Computed values

NbNi₂Si (space group Fm3̄m, No. 225) | HSE06 | density of states within about 0.2 eV of the Fermi level 0.325 states/eV per atom | mean Fermi velocity 6.622 10⁵ m/s
Zr5WZn2 (space group I4/mmm), -2% biaxial strain in the (110) plane | HSE06 | density of states within about 0.2 eV of the Fermi level 0.860 states/eV per atom
C15 ZrCo2 (space group Fd-3m) | HSE06 | density of states within about 0.2 eV of the Fermi level 0.834 states/eV per atom
V₂CrTi (space group P4/mmm, No. 123) | rSCAN | density of states within about 0.2 eV of the Fermi level 1.610 states/eV per atom | mean Fermi velocity 3.505 10⁵ m/s
CuIn2Bi (space group R3m), +2.4% biaxial strain in the (0001) plane | PBEsol+D3(BJ) | density of states within about 0.2 eV of the Fermi level 0.431 states/eV per atom | mean Fermi velocity 9.097 10⁵ m/s
SmCuO₃ (space group Pm3̄m, No. 221) | PBEsol+SOC | density of states within about 0.2 eV of the Fermi level 1.528 states/eV per atom | largest spin moment on one atom 5.065 μB | largest orbital moment on one atom, in size 1.766 μB
Zr₃Ti₃Sn₂Si (space group P6̄2m, No. 189) | optB88-vdW | density of states within about 0.2 eV of the Fermi level 0.559 states/eV per atom
CaO₄ (space group P2/m, No. 10) | rev-vdW-DF2 | density of states within about 0.2 eV of the Fermi level 0.924 states/eV per atom
Zr2W2N3 (space group C2/m), -0.8% uniaxial strain along [100] | r²SCAN | density of states within about 0.2 eV of the Fermi level 0.244 states/eV per atom | energy relative to the unstrained cell 0.776 meV/atom | uniaxial stress, positive in tension -2.637 GPa
Hf₂InTe₄ (space group P2/m, No. 10), uniaxially strained by +1% along [010] | PBEsol | density of states within about 0.2 eV of the Fermi level 0.415 states/eV per atom | energy relative to the unstrained cell 0.489 meV/atom | uniaxial stress, positive in tension 0.483 GPa
BaIrIn₂ (space group Cmcm, No. 63), pressure: 3 GPa | HSE06 | density of states within about 0.2 eV of the Fermi level 0.369 states/eV per atom
Ir₄Au₅Ni (space group P4/mmm, No. 123), at the lattice parameters of Ir₄Rh₅Ni | BEEF-vdW | density of states within about 0.2 eV of the Fermi level 1.275 states/eV per atom
Li₃Ag₂Cu (space group Amm2, No. 38), biaxially strained by -3% in the (001) plane | HSE06 | density of states within about 0.2 eV of the Fermi level 0.265 states/eV per atom
ZrCo₂Sb₂ (space group P3̄m1, No. 164) | PBEsol | density of states within about 0.2 eV of the Fermi level 0.772 states/eV per atom
ScCo₂Ga₂ (space group I4/mmm, No. 139), at the lattice parameters of YCo₂Ga₂ | LDA (VWN) | density of states within about 0.2 eV of the Fermi level 0.642 states/eV per atom
YbScRh₂Te₂ (space group P4̄m2, No. 115), biaxially strained by -0.5% in the (001) plane | PBEsol (remark: doubtful: two programs disagree under PBEsol) | density of states within about 0.2 eV of the Fermi level 0.565 states/eV per atom
Cr₄Ru (space group I4/m, No. 87), biaxially strained by -1% in the (100) plane | r²SCAN | density of states within about 0.2 eV of the Fermi level 1.072 states/eV per atom | energy relative to the unstrained cell 3.372 meV/atom | mean in-plane stress, positive in tension -4.682 GPa
Nb₄Ta₃Mo₂ (space group P3̄m1, No. 164), pressure: 8 GPa | r2SCAN+SOC (remark: doubtful) | density of states within about 0.2 eV of the Fermi level 0.944 states/eV per atom
Y₂ZnSi (space group P4/mmm, No. 123) | rVV10+U (remark: doubtful) | density of states within about 0.2 eV of the Fermi level 0.470 states/eV per atom
Pd₂Ge (space group P6₃/mmc, No. 194) | r²SCAN | density of states within about 0.2 eV of the Fermi level 0.491 states/eV per atom
GdNi₄Ga₂Al (space group R3̄m, No. 166) | PBEsol+SOC | density of states within about 0.2 eV of the Fermi level 0.558 states/eV per atom | largest spin moment on one atom 6.778 μB | largest orbital moment on one atom, in size 0.032 μB
Mg₂Cd₃InCu₂ (space group C222, No. 21) | MS-B86bl | density of states within about 0.2 eV of the Fermi level 0.303 states/eV per atom
C15 HfNi2 (space group Fd-3m) | r2SCAN+rVV10 | density of states within about 0.2 eV of the Fermi level 0.556 states/eV per atom
Ru₇Rh₂Ni (space group P3m1, No. 156) | r²SCAN | density of states within about 0.2 eV of the Fermi level 0.946 states/eV per atom